r²SCAN run on heavily titanium-doped 3C-SiC (F-43m, doping concentration 1.5×10²¹ cm⁻³, 3.12% Si-site substitution), ordered neutral dopants, r2SCAN lattice parameters of the pristine host, site symmetry -43m (remark: not checked against measurements) finished: average Ti nearest-neighbor distance = 1.999 Å, distance of Ti from the ideal lattice position = 0.00 Å, average first-shell distance around the replaced atom in the undoped lattice = 1.887 Å